First-principles data

isolated neutral La–Re diatomic system, energies in the center-of-mass system, classical scattering by the repulsive branch of the lowest state identified by scalar-relativistic PBE0 (remark: not checked against measurements) => transport cross section at 100 eV 5.38 Å², transport cross section at 300 eV 3.69 Å², transport cross section at 1000 eV 2.19 Å², transport cross section at 3000 eV 1.24 Å²